First-principles data

| Crystal | Symmetry | Case | Theory | Result |
|---|---|---|---|---|
| tetragonal PbSiC2 | P-4m2 | - | DFT (PBEsol) | atomic volume 14 Å^3/atom |
| rhombohedral Mg2CdZnS4 | R-3m | (11-20) surface, film thickness 5.5 Å | DFT (PBEsol) | surface formation energy 1.0 J/m2 |
| monoclinic AlInGa2O6 | Cm | - | MACE-MPA-0 (machine-learned potential) | atomic volume 11 Å^3/atom |
| trigonal WMo2 | P-3m1 | (10-10) surface, film thickness 11.5 Å | DFT-LDA | mean density of states in a window of roughly ±0.2 eV centred on EF 0.691 states/eV per atom |